PBE run on InHg₃O₂ [Pmma] finished: formation energy = -0.19 eV per atom
PBE run on SrSnCrNbO6 [F-43m] (remark: not the ground state) finished: largest spin moment on one atom = 2.651 μB
LDA run on TiBr₂ [Fm3̄m] (remark: doubtful: it includes the strain energy of another functional's geometry) finished: formation energy = -1.13 eV per atom [experiment: TiBr2 (P-3m1): formation enthalpy = -96.9 kcal/mol (298 K)]
PBEsol run on Ba₅Cl₂Br₈ [P4/n] finished: bulk modulus = 25 GPa
PBE+D3(BJ) run on HfVS₄ [P3̄m1] finished: lattice constant a = 3.433 Å, lattice constant c = 22.26 Å, density = 5.228 g/cm³, mean distance to the nearest neighbour = 2.449 Å
PBE run on LaBiS3 [P3m1] finished: mean electron effective mass = 0.56 electron masses
CHGNet 0.3.0 (machine-learned potential) run on wurtzite MnN, (0001)-plane biaxial strain: +2% finished: energy relative to the unstrained cell = 0.281 meV/atom, mean in-plane stress, positive in tension = -0.363 GPa
LDA run on AlBAs₂ [C2/m] (remark: doubtful: it includes the strain energy of another functional's geometry) finished: formation energy = 0.04 eV per atom